Calculated properties

[r2SCAN+rVV10] anatase TiO₂:Sr (1 Sr replacing Ti, 1 O vacancy, 8-formula-unit cell), minimum-energy configuration among those examined, symmetry P1, at zero applied stress, ideal anatase axes ordered a ≤ b (remark: not checked against measurements; the anatase cell is probably only metastable; the anatase cell is partly reconstructed): lattice parameter along the a axis = 3.599 Å, unit-cell dimension b = 3.808 Å, lattice parameter c = 10.497 Å, Vf.u. = 35.64 Å³, largest cell-angle deviation Δθ_max from 90° = 6.0 degrees
[HISS] substitutional F at the O site in a-InGaZnO with In:Ga:Zn = 1:2:1, averaged over sites (remark: a learned potential made the glass; not checked against measurements; the sites that gave a value needn't be typical): ΔE for filling V_O with ½F₂ (q = 0 → +1, EF = E_CBM, negative if favorable) = -4.36 eV, ΔE for filling V_O with ½F₂ (q = +2 → +1, EF = E_CBM, negative if favorable) = -5.35 eV
[r2SCAN+rVV10] polar orthorhombic (Pca21) Hf0.25Zr0.75O2 with uncompensated vacancies on 6.25% of the O sites, stress-free, one quasi-random Zr24Hf8O60 cell (remark: not checked against measurements): cell parameter a = 5.254 Å, cell length b = 5.053 Å, lattice constant c = 5.043 Å
[r2SCAN+rVV10] amorphous SiO₂ containing 1.4 free OH per nm², ligand transfer O* + Htfac → O-H* + tfac* (tfac = trifluoroacetylacetonate), which hands tfac to a top Si atom (originally bonded to 4 O), surface unit cell of 1.45 nm² (remark: not checked against measurements; one patch of a glass that a learned potential made; the site is in a strained three-membered ring; the surface is metastable, as it has a lower form): ΔE_ads before reaction (negative if bound) = -0.63 eV, reaction energy (from the separated reactants to the product, in the surface's lowest form found) = -1.51 eV
[HSE06 on r2SCAN+rVV10 geometries] tetragonal (P42/nmc) Hf0.5Zr0.5O2 with Zn on 9.38% of the cation sites and compensating vacancies on 4.69% of the O sites, stress-free, one quasi-random Zr15Hf14Zn3O61 cell (remark: not checked against measurements; the tetragonal cell is distorted, and is tetragonal only on average): calculated Eg (counting any defect levels) = 5.41 eV
[rev-vdW-DF2] surface dissociation step TiHNF* + * → TiHN* + F* on N/Ti-terminated TiN(100) (remark: this method puts whole depositions too far uphill): reaction energy with each species adsorbed separately = 1.18 eV
[harmonic transition-state theory on rev-vdW-DF2] reaction Mo(CH2CHCH2)Cp(CO)2* + H* → Mo(CH2CHCH2)(CO)2* + CpH* on Mo(110) (remark: this method missed its lab check on barriers; only an estimate, as no saddle converged): log10 of the forward reaction rate per site in s⁻¹ at unit coverages and 200 °C = -16.8, log10 of the forward reaction rate per site in s⁻¹ at unit coverages and 300 °C = -11.3, log10 of the forward reaction rate per site in s⁻¹ at unit coverages and 400 °C = -7.5, log10 of the site-normalized backward rate constant in s⁻¹ at unit coverages, 300 °C = -9.9
[ωB97X-D3(BJ)] gaseous Ti(NH2)3(NMe2)⁺, doublet, cation of: triamido(dimethylamido)titanium: stockholder (Hirshfeld) charge on Ti = 0.66 e, min. Hirshfeld charge, single NH2 ligand = -0.03 e, maximum Hirshfeld charge among the amido ligands = -0.02 e, Hirshfeld charge of the dimethylamido group = 0.42 e, unpaired spin population on titanium from Hirshfeld analysis = -0.02, lowest Hirshfeld spin population of any NH2 ligand = 0.00